{"formula": "methylated amorphous SiO2 (a model of SiOCH), with 2.8 Si-CH3 and 1.4 OH per nm²", "case": "tetrakis(dimethylamido)zirconium adsorbed, 1.45 nm² cell, gas at 10 Pa", "xc": "transition-state theory on ωB97M-V//r²SCAN+rVV10", "remark": "not checked against measurements; one patch of a glass that a learned potential made; the slab may have a lower form", "log10 of the equilibrium fractional coverage by the intact molecule, ignoring reactions (250 °C)": -6.2}